At the transition-state theory on rev-vdW-DF2//r²SCAN+rVV10 level, the reaction [C7H5O2]* + Ru(tmm)(CO)3 → [C7H5O2]Ru(tmm)(CO)2* + CO (Ru(tmm)(CO)3 = tricarbonyl(trimethylenemethane)ruthenium) at a full inhibitor layer of benzoic acid (bound by PhCOOH + OH* → C7H5O2* + H2O; 0.7 per nm²) on methylated a-SiO2 (SiOCH model) with 2.8 Si-CH3 and 1.4 OH per nm² (at a gas pressure of 10 Pa, in a 1.45 nm² simulation cell) (remark: not checked against measurements; an unconfirmed saddle; one patch of a glass that a learned potential made; the slab may have a lower form; with estimated vibrations) shows a log10 of the rate constant of the reaction from the adsorbed state in s⁻¹ (250 °C) of -5.1. According to transition-state theory on rev-vdW-DF2//r²SCAN+rVV10, the reaction O-H* + HfCl4 → O-HfCl3* + HCl at a full inhibitor layer of (dimethylamino)trimethylsilane (bound by SiMe3(NMe2) + H* → SiC3H9* + C2H7N; 3.0 per nm²) on hydroxylated monoclinic ZrO2(-111) with 4.5 bridging OH nm⁻² (at a gas pressure of 10 Pa, in a 1.33 nm² simulation cell) (remark: not checked against measurements; a higher saddle may lie on the way; from a constrained structure, not a true saddle; the true top may be higher; with estimated vibrations) has a log10 of the rate constant of the reaction from the adsorbed state in s⁻¹ (250 °C) of -1.2. According to transition-state theory on HSE06-D3(BJ)//r²SCAN+rVV10, the reaction Mo(MeCp)(CO)2(NO) → Mo(MeCp)(CO)(NO)* + CO (Mo(MeCp)(CO)2(NO) = dicarbonyl(methylcyclopentadienyl)(nitrosyl)molybdenum) on β-Si3N4(0001) with 6.0 OH and 6.0 NH per nm² (1.50 nm² cell, gas at 10 Pa) (remark: r2SCAN+rVV10 missed its lab check on sticking probabilities; a lower path may exist; the slab has a lower form; with estimated vibrations) has a log10 of the rate constant of the reaction from the adsorbed state in s⁻¹ (250 °C) of -2.0. At the transition-state theory on ωB97M-V//r²SCAN+rVV10 level, the reaction FC6H4NH2 → C6H5FN* + H* (by N-H scission) on amorphous Al2O3 surface bearing 7.2 OH groups per nm² (at a gas pressure of 10 Pa, in a 1.11 nm² simulation cell) (remark: r2SCAN+rVV10 missed its lab check on sticking probabilities; one patch of a glass that a learned potential made; the slab has a lower form; with estimated vibrations) shows a log10 of the rate constant of the reaction from the adsorbed state in s⁻¹ (250 °C) of 0.5. At the transition-state theory on ωB97M-V//r²SCAN+rVV10 level, the reaction BuSH → SBu* + H* (by S-H scission, opening one of the surface's Si-Si bonds; BuSH = butanethiol) on Si(100)(2×1) saturated with one NH2/H pair per dimer (all NH2 on one side of the row) (at a gas pressure of 10 Pa, in a 1.18 nm² simulation cell) (remark: r2SCAN+rVV10 missed its lab check on sticking probabilities; with estimated vibrations) shows a log10 of the rate constant of the reaction from the adsorbed state in s⁻¹ (250 °C) of -7.4. According to transition-state theory on optB88-vdW//r²SCAN+rVV10, the reaction HBpin → C6H12BO2* + H* (by C-H scission; HBpin = pinacolborane) on clean W(110) surface (at a gas pressure of 10 Pa, in a 1.13 nm² simulation cell) (remark: r2SCAN+rVV10 missed its lab check on sticking probabilities; with estimated vibrations) has a log10 of the rate constant of the reaction from the adsorbed state in s⁻¹ (250 °C) of 7.6. At the transition-state theory on optB88-vdW//r²SCAN+rVV10 level, the reaction HfCp(NMe2)3 → Hf(C5H5)(NMe2)2* + NMe2* (HfCp(NMe2)3 = (cyclopentadienyl)tris(dimethylamido)hafnium) at a full inhibitor layer of acetic acid (bound by AcOH → C2H3O2* + ½ H2; 6.7 per nm²), less one molecule per cell, on bare Cu(111) (1.48 nm² cell, gas at 10 Pa) (remark: not checked against measurements; a surface atom is drawn up, over an unknown barrier; from a constrained structure, not a true saddle; the inhibitors move aside, over an unknown barrier; with estimated vibrations) shows a log10 of the rate constant of the reaction from the adsorbed state in s⁻¹ (250 °C) of -0.7. According to transition-state theory on optB88-vdW//r²SCAN+rVV10, the reaction O-H* + Ge2H6 → O-GeH3* + GeH4 on amorphous Si2N2O with 1.7 NH2, 3.4 OH and 3.4 NH per nm² (1.18 nm² cell, gas at 10 Pa) (remark: r2SCAN+rVV10 missed its lab check on sticking probabilities; a lower path may exist; its edge-sharing tetrahedra may be unusually reactive; one patch of a glass that a learned potential made; the saddle may be that of another motion; the slab has a lower form; with estimated vibrations) has a log10 of the rate constant of the reaction from the adsorbed state in s⁻¹ (250 °C) of -4.1. According to transition-state theory on HSE06-D3(BJ)//r²SCAN+rVV10, the reaction Ru(tmm)(CO)3 → Ru(tmm)(CO)2* + CO (Ru(tmm)(CO)3 = tricarbonyl(trimethylenemethane)ruthenium) at a full inhibitor layer of butanethiol (bound by BuSH + OH* → C4H9S* + H2O; 2.7 per nm²), less one molecule per cell, on amorphous TiO2 surface bearing 4.1 OH groups per nm² (at a gas pressure of 10 Pa, in a 1.46 nm² simulation cell) (remark: not checked against measurements; from a constrained structure, not a true saddle; one patch of a glass that a learned potential made; with estimated vibrations) has a log10 of the rate constant of the reaction from the adsorbed state in s⁻¹ (250 °C) of -5.6. At the transition-state theory on optB88-vdW//r²SCAN+rVV10 level, the reaction OctPO3H2 → C8H18O3P* + H* (by C-H scission; OctPO3H2 = octylphosphonic acid) on clean Mo(110) surface (at a gas pressure of 10 Pa, in a 1.54 nm² simulation cell) (remark: r2SCAN+rVV10 missed its lab check on sticking probabilities; crowded by its periodic images; with estimated vibrations) shows a log10 of the rate constant of the reaction from the adsorbed state in s⁻¹ (250 °C) of 6.1. According to transition-state theory on optB88-vdW//r²SCAN+rVV10, the reaction [C4H12NSi]* + Hf(NMe2)4 → NMe2* + [C4H12NSi]Hf(NMe2)3* (Hf(NMe2)4 = tetrakis(dimethylamido)hafnium) at a full inhibitor layer of bis(dimethylamino)dimethylsilane (bound by SiMe2(NMe2)2 → SiC4H12N* + C2H6N*; 1.1 per nm²), less one molecule per cell, on clean (100) surface of TiN (at a gas pressure of 10 Pa, in a 1.78 nm² simulation cell) (remark: not checked against measurements; from a constrained structure, not a true saddle; its electronic state is in doubt; with estimated vibrations) has a log10 of the rate constant of the reaction from the adsorbed state in s⁻¹ (250 °C) of -35.2. According to transition-state theory on optB88-vdW//r²SCAN+rVV10, the reaction Hf(NMe2)4 → C8H23HfN4* + H* (by C-H scission; Hf(NMe2)4 = tetrakis(dimethylamido)hafnium) at a full inhibitor layer of butylphosphonic acid (bound by BuPO3H2 → PC4H10O3* + ½ H2; 5.7 per nm²) on clean Ru(0001) surface (at a gas pressure of 10 Pa, in a 1.57 nm² simulation cell) (remark: not checked against measurements; a surface atom is drawn up, over an unknown barrier; from a constrained structure, not a true saddle; its electronic state is in doubt; the reference layer relaxed to a lower form; with estimated vibrations) has a log10 of the rate constant of the reaction from the adsorbed state in s⁻¹ (250 °C) of -72.3. According to transition-state theory on HSE06-D3(BJ)//r²SCAN+rVV10, the reaction N-H* + Ru(EtCp)(NC4H4) → N-Ru(NC4H4)* + EtCpH (Ru(EtCp)(NC4H4) = (ethylcyclopentadienyl)(pyrrolyl)ruthenium) on AlN(0001), with NH2 on three in four of the top Al atoms and NH3 on the rest (1.00 nm² cell, gas at 10 Pa) (remark: r2SCAN+rVV10 missed its lab check on sticking probabilities; a higher saddle may lie on the way; a lower path may exist; crowded by its periodic images; the polar slab has an unscreened field; with estimated vibrations) has a log10 of the rate constant of the reaction from the adsorbed state in s⁻¹ (250 °C) of -12.4. According to transition-state theory on rev-vdW-DF2//r²SCAN+rVV10, the reaction O-H* + Ru(tmm)(CO)3 → O-Ru(CO)3(tmm·H)* (Ru(tmm)(CO)3 = tricarbonyl(trimethylenemethane)ruthenium) at a full inhibitor layer of acetic acid (bound by AcOH + OH* → C2H3O2* + H2O; 6.7 per nm²), less one molecule per cell, on amorphous HfO2 surface bearing 6.7 OH groups per nm² (at a gas pressure of 10 Pa, in a 1.19 nm² simulation cell) (remark: not checked against measurements; a surface atom is drawn up, over an unknown barrier; an unconfirmed saddle; one patch of a glass that a learned potential made; with estimated vibrations) has a log10 of the rate constant of the reaction from the adsorbed state in s⁻¹ (250 °C) of -3.0. At the transition-state theory on ωB97M-V//r²SCAN+rVV10 level, the reaction Si-H* + SiH3Me → Si-SiH2Me* + H2 (SiH3Me = methylsilane) on 2×1 reconstruction of the Si0.5Ge0.5 (100) surface terminated with one hydrogen per dimerized atom (at a gas pressure of 10 Pa, in a 1.22 nm² simulation cell) (remark: r2SCAN+rVV10 missed its lab check on sticking probabilities; one random arrangement of the alloy; other bonds change too; with estimated vibrations) shows a log10 of the rate constant of the reaction from the adsorbed state in s⁻¹ (250 °C) of -12.5. At the transition-state theory on HSE06-D3(BJ)//r²SCAN+rVV10 level, the reaction O-H* + Mo(NtBu)2(NMe2)2 → O-Mo(NtBu)(NHtBu)(NMe2)2* (Mo(NtBu)2(NMe2)2 = bis(tert-butylimido)bis(dimethylamido)molybdenum) on amorphous MoO3 with 4.1 OH per nm² (a model of molybdenum's native oxide) (1.46 nm² cell, gas at 10 Pa) (remark: r2SCAN+rVV10 missed its lab check on sticking probabilities; a lower path may exist; an electron probably moves on adsorption; one patch of a glass that a learned potential made; the adsorbed molecule is an ion; with estimated vibrations) shows a log10 of the rate constant of the reaction from the adsorbed state in s⁻¹ (250 °C) of 4.3.